First-principles data

the reaction CCHCCHCH(C)O* + O* → CCHCCCH(C)O* + OH* on Ru(10-15) was studied in harmonic transition-state theory on rev-vdW-DF2 (remark: this method missed its lab check on barriers), where its log10 of the forward reaction rate per site in s⁻¹ at unit coverages and 200 °C equals -4.0, its log10 of the forward reaction rate per site in s⁻¹ at unit coverages and 300 °C equals -0.8, its log10 of the forward reaction rate per site in s⁻¹ at unit coverages and 400 °C equals 1.4 and its log10 of the reverse rate coefficient in s⁻¹ per surface site at 300 °C, for unit coverages of the reacting species equals 1.9.
a rutile cell of 8 TiO₂ formula units in which 1 Ga and 1 Ta occupy Ti sites (lowest-energy configuration found, relaxed to zero stress, space group Cm, parent rutile axes with a ≤ b) was studied in LDA (remark: not checked against measurements; the cell is polar, so this may be a frozen ferroelectric's response; undoped rutile TiO2 comes out much too soft; includes local shifts around the defects), where its polarization P from ionic displacements and formal charges equals 5.9 μC/cm².
the CsCl-type RhAl(110) / N-terminated rock-salt TaN(111) (7 atomic planes) / CsCl-type RhAl(110) junction (layers named in order from the bottom, domain matching 8:12:8 in surface cells, strain within 2.9%, close-packed rows offset in azimuth by 7° then 7° relative to the preceding layer) was studied in r²SCAN (remark: an idealized interface; a layer is distorted or partly rebuilt), where its layer spacing where the lower RhAl slab meets TaN equals 1.94 angstrom, its nearest-neighbour Al–N spacing (minimum) between the underlying RhAl and the TaN equals 1.94 angstrom, its nearest-neighbour Al–Ta spacing (minimum) between the underlying RhAl and the TaN equals 3.07 angstrom, its nearest-neighbour Rh–N spacing (minimum) between the underlying RhAl and the TaN equals 2.17 angstrom and its nearest-neighbour Rh–Ta spacing (minimum) between the underlying RhAl and the TaN equals 2.76 angstrom.
Within DD-PBE0 on r2SCAN geometries, interstitial Co in amorphous HfSiO₄ (mean of per-cell minimum-energy sites) (remark: not checked against measurements; a learned potential made the glass; an electronic state is unsure; this method may prefer other sites) is found to have a (0/-) charge transition level above the VBM of 5.76 eV.
Within r2SCAN on r2SCAN+rVV10 geometries, a Si atom (in C3H9Si; bonded to 3 C, and to O of the surface) of reacted SiMe3Cl (split into C3H9Si (on O) and Cl (on Zr)) on ZrO₂(1̄11) (monoclinic, hydroxylated, bridging OH at 4.5 nm⁻²) (surface coverage 0.75 nm⁻²) (remark: other products may be lower) is found to have a Q_Bader of Si (ground state) of 2.89 e, a Q_Bader of Si (final state, incl. core-hole charge) of 2.14 e and a number of electrons gained by the adsorbate on core-hole formation from Bader analysis, which overestimates the charge transfer of 0.23.
Within harmonic transition-state theory on rev-vdW-DF2, *WOF₄ + *H → *WOF₃ + *HF on W(110) (remark: this method missed its lab check on barriers; the saddle is only one stage's, and another may be higher; a lower path, on which other bonds change too, may exist; DFT didn't follow the whole path) is found to have a log10 of the forward reaction rate per site in s⁻¹ at unit coverages and 200 °C of -7.9, a log10 of the forward reaction rate per site in s⁻¹ at unit coverages and 300 °C of -4.2, a log10 of the forward reaction rate per site in s⁻¹ at unit coverages and 400 °C of -1.6 and a log10 of the reverse rate coefficient in s⁻¹ per surface site at 300 °C, for unit coverages of the reacting species of 2.2.
One Ne atom in amorphous organosilicate dielectric (SiCOH) with a CH₂ bridge fraction of 0.25 (model composition Si₃₂C₁₆O₄₈H₃₂) (at the limiting constriction of one cell, ringed by 8 Si, 2 C and 6 O atoms, centre 1.51 Å from the nearest atom of the unperturbed matrix, nearest contact Ne–H at 2.34 Å) was studied in rev-vdW-DF2 on r2SCAN+rVV10 geometries (remark: not checked against measurements; the glass is a bond-switching model), where its permeation activation energy E_P (maximum along the most favorable pathway through the glass, measured from the free gas) equals 0.33 eV and its E_TS − E_min for diffusion (TS: highest point of the easiest path through the glass, min: lowest-energy site) equals 0.41 eV.
Within r2SCAN-D4//ωB97X-D3(BJ), the gas-phase dissociative electron attachment e⁻ + InMe2(NEtMe) → InMe2⁻ + NEtMe (remark: not checked against measurements) is found to have a minimum energy thermochemically required for the reaction at 0 K of 1.23 eV.
CH₂CHCHCH₂O(ads) → CH₂CHCHCH₂(ads) + O(ads) on the Ir(211) surface was studied in harmonic transition-state theory on rev-vdW-DF2 (remark: this method missed its lab check on barriers), where its log10(k_1/s⁻¹), forward step, T = 200 °C equals 1.7, its log10(k_1/s⁻¹), forward step, T = 300 °C equals 3.9, its log10(k_1/s⁻¹), forward step, T = 400 °C equals 5.4 and its log10 of the reverse rate coefficient in s⁻¹ per surface site at 300 °C, for unit coverages of the reacting species equals -4.0.
Interstitial Mg (Mgᵢ) diffusion in wurtzite zinc oxide (space group P6₃mc, No. 186) (path: the lowest for long-range travel within one plane, charge +2) was studied in HSE06 (remark: not checked against measurements), where its migration energy ΔE_m equals 0.97 eV.
DMATMS adsorbed on the bare Ti(0001) surface (adsorbed as the whole molecule, 0.84 per square nanometre) was studied in r2SCAN+rVV10 (remark: the slab's magnetism is unchecked; the slab's magnetism is probably much exaggerated; at best metastable, as a reacted form is lower in r2SCAN+rVV10; some Bader basins are ill defined), where its net atoms-in-molecules (Bader) charge on the adsorbate equals -0.22 e.
Within rev-vdW-DF2, substitutional Cl on the S site in freestanding 1T-ZrS₂ monolayer (remark: depends on the cell's size; not checked against measurements) is found to have an E_f(q=0), references Cl₂ gas and α-S of -0.60 eV.
the cleavage of the Si–N bond by aqueous OH⁻ in the Si(NH₂)₃-NHCH₃ cluster model of SiCN (3 added explicit waters, c(etchant) = 1 mol/L, along the associative path) was studied in LC-ωPBE-D3(BJ)/SMD//B3LYP-D4 (remark: this method missed its lab check), where its free energy of the pre-reaction complex with respect to the isolated reactants at 25 °C equals 26.4 kJ mol⁻¹, its activation free energy from the separated reactants to the first transition state (Si–O bond formation) at 25 °C equals 82.6 kJ mol⁻¹, its relative Gibbs energy of intermediate 1 (adduct, 25 °C, separated reactants = 0) equals 51.3 kJ mol⁻¹, its G(INT2, adduct) − G(separated reactants) at 25 °C equals 30.0 kJ mol⁻¹ and its Gibbs free energy of the product complex relative to the separated reactants at 25 °C equals -21.7 kJ mol⁻¹.
Within r²SCAN, B-site Ta (TaB) in Al₇BN₈ (space group Cm, No. 8) (chemically ordered alloy) is found to have a Q_Bader(Ta), q = +2 of 2.58 e, a Q_Bader(Ta), q = +1 of 2.23 e, a Q_Bader(Ta), q = 0 of 1.83 e and a Q_Bader(Ta), q = -1 of 1.39 e.
An O atom (neighbours Ga at 1.82 Å (which has 4 O), Ga at 1.87 Å (5 O), Ga at 1.94 Å (5 O); 3.14 Å from the defect) at an O vacancy (charge +2; the missing O was bonded to 3 Ga; nearest metals Ga at 1.8 Å, Ga at 2.2 Å, Ga at 2.4 Å, Ga at 2.4 Å and Ga at 3.2 Å) in Ga₂O₃ in the amorphous state (spectral broadening 1 eV, measured ZnO peak used as the energy calibration standard) was studied in LAK with a full core hole on r2SCAN geometries (remark: not checked against measurements; a learned potential made the glass; includes a lasting rearrangement of the glass), where its O K-edge XAS peak cross-section (1st of 2 peaks) equals 1.07 Mb and its σ_peak (O K-edge, 2nd of 2 peaks) equals 0.54 Mb.
the gas-phase dissociative electron attachment e⁻ + AlMePh → AlPh⁻ + CH3 was studied in B2GP-PLYP-D3(BJ)//ωB97X-D3(BJ) (remark: not checked against measurements), where its minimum energy thermochemically required for the reaction at 0 K equals 1.64 eV.
Within r²SCAN, the complex formed by C-site O and the C vacancy (OC–VC) in 3C-silicon carbide (most favourable atomic arrangement for each defect charge) (remark: not checked against measurements) is found to have a defect relaxation volume in charge state +2 at E_F = E_VBM of -1.5 Å³, a relaxation volume for q = +2, E_F at the CBM of -2.4 Å³, a (dE_f/dε_∥)_min over orientations, (001) biaxial strain, tension positive, q = +2, E_F = E_VBM of 9 meV/%, a largest (most positive) strain derivative of the formation energy among defect orientations, (001) biaxial tension, charge state +2, Fermi level at the valence band maximum of 69 meV/%, a rate of change of the formation energy with uniaxial-stress tensile strain along [110], q = +2, Fermi energy at the valence band edge, lowest value over orientations of -133 meV/% and a strain coefficient of the formation energy (tension positive) for uniaxial loading along [110] with free lateral relaxation, most positive over orientations, charge +2, Fermi level at E_V of 142 meV/%.
Within r2SCAN-D4//ωB97X-D3(BJ), the reactant complex of the gas-phase oxidative addition Rh(acac) + NH3 → RhH(acac)(NH2) (triplet; acac: acetylacetonate) (remark: not checked against measurements; a ground state's spin is unsure) is found to have a H_rel (298 K, separated reactants as zero) of -120.6 kJ mol⁻¹.
the gas-phase reaction FeCp(SiH3)(CO)2 → FeCp(SiH3)(CO) + CO was studied in a collision-limit estimate on PBE0-D3(BJ) (remark: not checked against measurements; a ground state's spin is unsure), where its log10 of an upper bound on the high-pressure rate constant in s⁻¹ at 200 °C equals -0.5, its log10 of an upper bound on the high-pressure rate constant in s⁻¹ at 300 °C equals 3.0 and its log10 of an upper bound on the high-pressure rate constant in s⁻¹ at 400 °C equals 5.4.
Co in an interstitial position (Coᵢ) in wurtzite gallium nitride (charge +1, spin 1, about C3v symmetry, nucleus: Co with 6 N at 2.13 to 2.41 Å and 6 Ga at 2.26 to 2.56 Å, part of the defect and with the most spin) was studied in r2SCAN on HSE06 geometries (remark: transition-metal guests' couplings missed their lab check; the orbital term is left out, and may be large; in a test radical the isotropic part was over 25% off the all-electron value), where its one-third of the trace of the ⁵⁹Co hyperfine tensor equals -124 MHz and its axial hyperfine interaction constant b for Co-59 (A∥ = a + 2b) equals -13.4 MHz.
the reaction Mo(acac)2* + O* → Mo(CH3C(O)CC(CH3)O)(acac)* + OH* on Mo(110) (acac: acetylacetonate) was studied in rev-vdW-DF2 (remark: this method puts whole depositions too far uphill), where its reaction energy with each species adsorbed separately equals 0.52 eV.
Within rev-vdW-DF2 with spin-orbit coupling, a rhombohedral-stacked MoSe₂ bilayer in the AbA BcB configuration (with +2% biaxial strain applied, stacking notation starts at the bottom, capitals mark anions) (remark: not checked against measurements) is found to have a valence band splitting at the K point (top two bands) of 69 meV and an interlayer electrostatic potential difference (top minus bottom, averaged over each layer's atoms) of -60.0 mV.
The reaction O-W(NtBu)2(NMe2)* + H2O → O-W(NtBu)2(OH)* + HNMe2 (co-reactant's ligand exchange; following O-H* + W(NtBu)2(NMe2)2 → O-W(NtBu)2(NMe2)* + HNMe2; the grafted W is bonded to one O and one OH of the surface) on amorphous InGaZnO4 with 6.9 OH per nm² (1.16 nm² cell) was studied in RPBE//r2SCAN+rVV10 (remark: r2SCAN+rVV10 missed its lab check on barriers; a higher saddle may lie on the way; one patch of a glass that a learned potential made), where its activation barrier relative to the adsorbed state equals 1.36 eV, its ΔE_TS with reactants at infinite separation as reference equals 1.06 eV and its E_a,rev (from adsorbed products) equals 0.91 eV.
Within ωB97M-V/SMD//B3LYP-D4, the aqueous reaction with reactants Br₂ and Te(GeH₃)(GeH₂OH) and products TeBr(GeH₃) and GeH₂Br(OH) (1 M undissociated species in pure water, implicit solvent only) (remark: checked against only a few measurements) is found to have a Gibbs free energy change for the reaction at 25 °C of -151.3 kJ mol⁻¹ and a ΔE_elec of reaction of -146.2 kJ mol⁻¹.